Calculated properties

formula & symmetry & case & observed & method & result \\
\hline
Ba$_{2}$FeGa & R3m, No. 160 & - & - & DFT-PBEsol & formation energy from the elements 0.05 eV atom⁻¹ \\
Ca$_{3}$S$_{2}$Te & P$\bar{3}$m1, No. 164 & -2.25% biaxial strain in the (0001) plane & - & DFT-HSE06 & calculated min. direct gap 2.768 eV \\
MnTiNbAu & P4mm & - & - & DFT-r2SCAN & lowest q = 0 optical phonon frequency ν$_{opt}$ (minus sign if imaginary) 113.7 cm^-1 \\
OsHCl6 & C2/m & at 2 GPa & - & PBEsol+SOC & maximum site-projected spin moment 1.342 μ_B; maximum on-site orbital magnetic moment (absolute value) 0.059 μ_B \\
Na$_{2}$CdTiO$_{4}$ & I$\bar{4}$, No. 82 & - & - & MS-PBEl & V/N 15.5 Å³ per atom \\
MnInCd & Pmmm & on the lattice of MnInAl & - & DFT-PBEsol & average distance from each atom to its closest neighbor 2.604 Å; mean distance between the cadmium site and the 6 closest atoms 2.655 Å \\
ZnIn$_{2}$Se$_{4}$ & P$\bar{4}$2m, No. 111 & - & - & HISS & Debye temperature from elastic constants 228.9 K \\
SrMn$_{2}$C$_{2}$ & I4/mmm, No. 139 & - & - & DFT-r2SCAN & cell length a 3.477 Å; lattice parameter c 11.12 Å; theoretical density 5.471 g/cm3; average distance from each atom to its closest neighbor 2.201 Å \\
BaSrAsBr & R3m & - & - & r2SCAN+D3(BJ)-ATM & V/N 35.4 Å³ per atom \\
Nb$_{2}$HfC$_{3}$ & Immm, No. 71 & - & - & DFT (LDA) & DOS near E$_{F}$ (about ±0.2 eV) 0.313 states/eV per atom \\
YLa & P$\bar{3}$m1, No. 164 & - & - & PET-OMAD-S (machine-learned potential) & lowest q = 0 optical phonon frequency ν$_{opt}$ (minus sign if imaginary) -27.39 cm^-1 \\
YVO$_{4}$ & I4$_{1}$/amd, No. 141 & - & bulk modulus 138 GPa & DFT-r2SCAN & compression modulus 141 GPa \\
SrHfO$_{3}$ & Cmcm, No. 63 & +3% biaxial strain in the (001) plane & - & HSE06+BSE & binding energy of the lowest zero-momentum exciton 0.467 eV; refractive index at 589 nm including excitonic effects 2.102 \\
Pt2AuIn & P4/mmm & - & - & MACE-MPA-0 (machine-learned potential) & formation energy from the elements -0.31 eV atom⁻¹ \\
CaZrN$_{2}$ & R$\bar{3}$m, No. 166 & - & - & DFT (LDA) & calculated min. direct gap 0.900 eV \\
Al$_{4}$PAsSb$_{2}$ & R3m, No. 160 & - & - & DFT (LDA) & calculated min. direct gap 0.564 eV \\